Computed values

Calculations on a 2D form of aluminum bromide (at the lattice parameters of IrBr3) with HSEsol yield a valence band maximum below the vacuum level of 7.88 eV.
Calculations on a 2D form of arsenic trisulfide (+2% in-plane uniaxial strain perpendicular to the shortest lattice vector) with DFT-PBEsol yield a valence band maximum below the vacuum level of 5.77 eV.